wurtzite Al$_{0.67}$Sc$_{0.33}$N containing 8.33 at.% lanthanum relative to total cations, relaxed lattice parameters and positions (zero stress), one Al$_{28}$Sc$_{16}$La$_{4}$N$_{48}$ SQS, no configurational averaging | DFT-HSE06 (remark: the same calculation in r2SCAN+rVV10 missed its lab check) | ordinary component of the high-frequency dielectric tensor, E ⊥ c 5.13 | extraordinary component of the high-frequency dielectric tensor, E ∥ c 5.25
wurtzite GaN with Lu on 8.33% of the cation sites, (0001) film at +2% biaxial strain, one quasi-random Ga44Lu4N48 cell | DFT-PBEsol (remark: the same calculation in r2SCAN+rVV10 missed its lab check) | ordinary component of the high-frequency dielectric tensor, E ⊥ c 6.19 | extraordinary component of the high-frequency dielectric tensor, E ∥ c 6.27
wurtzite ZnO with Na on 8.33% of the cation sites and Y on 8.33% of the cation sites, stress-free, one quasi-random Zn40Na4Y4O48 cell | r2SCAN+rVV10 (remark: this method missed its lab check) | ordinary component of the high-frequency dielectric tensor, E ⊥ c 4.14 | extraordinary component of the high-frequency dielectric tensor, E ∥ c 4.16
wurtzite AlN with Zn on 8.33% of the cation sites and Zr on 8.33% of the cation sites, (0001) film at -3% biaxial strain, one quasi-random Al40Zn4Zr4N48 cell | DFT (LDA) (remark: the same calculation in r2SCAN+rVV10 missed its lab check) | ordinary component of the high-frequency dielectric tensor, E ⊥ c 5.03 | extraordinary component of the high-frequency dielectric tensor, E ∥ c 5.41
wz-AlN:Ca,Zr with 4.17% Ca and 4.17% Zr as percentages of all cation sites, relaxed lattice parameters and positions (zero stress), one Al$_{44}$Ca$_{2}$Zr$_{2}$N$_{48}$ SQS, no configurational averaging | DFT (LDA) (remark: the same calculation in r2SCAN+rVV10 missed its lab check) | ordinary component of the high-frequency dielectric tensor, E ⊥ c 4.73 | extraordinary component of the high-frequency dielectric tensor, E ∥ c 4.96
wurtzite Al$_{0.67}$Sc$_{0.33}$N containing 16.7 at.% yttrium relative to total cations, (0001) film, equibiaxial strain -2%, one SQS realization, cell contents Al$_{24}$Sc$_{16}$Y$_{8}$N$_{48}$ | r2SCAN+rVV10 (remark: this method missed its lab check) | ordinary component of the high-frequency dielectric tensor, E ⊥ c 5.39 | extraordinary component of the high-frequency dielectric tensor, E ∥ c 5.54
wz-AlN:Ca,Hf with 16.7% Ca and 16.7% Hf as percentages of all cation sites, (0001) film, equibiaxial strain +1%, one SQS realization, cell contents Al$_{32}$Ca$_{8}$Hf$_{8}$N$_{48}$ | DFT-r2SCAN (remark: the same calculation in r2SCAN+rVV10 missed its lab check) | ordinary component of the high-frequency dielectric tensor, E ⊥ c 4.93 | extraordinary component of the high-frequency dielectric tensor, E ∥ c 5.11
wurtzite Ga$_{0.75}$Sc$_{0.25}$N containing 12.5 at.% lanthanum relative to total cations, relaxed lattice parameters and positions (zero stress), one Ga$_{30}$Sc$_{12}$La$_{6}$N$_{48}$ SQS, no configurational averaging | DFT-HSE06 (remark: the same calculation in r2SCAN+rVV10 missed its lab check) | ordinary component of the high-frequency dielectric tensor, E ⊥ c 5.71 | extraordinary component of the high-frequency dielectric tensor, E ∥ c 5.85
wurtzite AlN with Sr on 4.17% of the cation sites and Hf on 4.17% of the cation sites, stress-free, one quasi-random Al44Sr2Hf2N48 cell | DFT-HSE06 (remark: the same calculation in r2SCAN+rVV10 missed its lab check) | ordinary component of the high-frequency dielectric tensor, E ⊥ c 4.34 | extraordinary component of the high-frequency dielectric tensor, E ∥ c 4.53
wurtzite Zn$_{0.67}$Mg$_{0.33}$O doped with Y (4.17% of cation sites), charge-compensated by cation vacancies (2.08% of cation sites), relaxed lattice parameters and positions (zero stress), one Zn$_{29}$Mg$_{16}$Y$_{2}$O$_{48}$ SQS, no configurational averaging | DFT (LDA) (remark: the same calculation in r2SCAN+rVV10 missed its lab check) | ordinary component of the high-frequency dielectric tensor, E ⊥ c 3.94 | extraordinary component of the high-frequency dielectric tensor, E ∥ c 4.02
wz-AlN:Mg,Hf with 8.33% Mg and 8.33% Hf as percentages of all cation sites, (0001) film, equibiaxial strain -3%, one SQS realization, cell contents Al$_{40}$Mg$_{4}$Hf$_{4}$N$_{48}$ | DFT (LDA) (remark: the same calculation in r2SCAN+rVV10 missed its lab check) | ordinary component of the high-frequency dielectric tensor, E ⊥ c 4.79 | extraordinary component of the high-frequency dielectric tensor, E ∥ c 5.10
wz-AlN:Mg,V with 8.33% Mg and 4.17% V as percentages of all cation sites, relaxed lattice parameters and positions (zero stress), one Al$_{42}$Mg$_{4}$V$_{2}$N$_{48}$ SQS, no configurational averaging | r2SCAN+rVV10 (remark: this method missed its lab check) | ordinary component of the high-frequency dielectric tensor, E ⊥ c 4.52 | extraordinary component of the high-frequency dielectric tensor, E ∥ c 4.75
wz-ZnO with Mg on 50% of all cation sites, added plane by plane to adjacent (0001) layers, unstrained Zn$_{24}$Mg$_{24}$O$_{48}$ supercell | r2SCAN+rVV10 (remark: this method missed its lab check) | ordinary component of the high-frequency dielectric tensor, E ⊥ c 3.49 | extraordinary component of the high-frequency dielectric tensor, E ∥ c 3.42
wurtzite GaN containing 4.17 at.% erbium relative to total cations, relaxed lattice parameters and positions (zero stress), one Ga$_{46}$Er$_{2}$N$_{48}$ SQS, no configurational averaging | DFT-r2SCAN (remark: the same calculation in r2SCAN+rVV10 missed its lab check) | ordinary component of the high-frequency dielectric tensor, E ⊥ c 5.47 | extraordinary component of the high-frequency dielectric tensor, E ∥ c 5.62
wurtzite Al$_{0.67}$Sc$_{0.33}$N with 4.17% of the anions replaced by As, relaxed lattice parameters and positions (zero stress), one Al$_{32}$Sc$_{16}$N$_{46}$As$_{2}$ SQS, no configurational averaging | DFT-r2SCAN (remark: the same calculation in r2SCAN+rVV10 missed its lab check) | ordinary component of the high-frequency dielectric tensor, E ⊥ c 5.19 | extraordinary component of the high-frequency dielectric tensor, E ∥ c 5.59
wz-AlN:Zn,V with 4.17% Zn and 2.08% V as percentages of all cation sites, relaxed lattice parameters and positions (zero stress), one Al$_{45}$Zn$_{2}$VN$_{48}$ SQS, no configurational averaging | DFT-PBEsol (remark: the same calculation in r2SCAN+rVV10 missed its lab check) | ordinary component of the high-frequency dielectric tensor, E ⊥ c 4.84 | extraordinary component of the high-frequency dielectric tensor, E ∥ c 5.16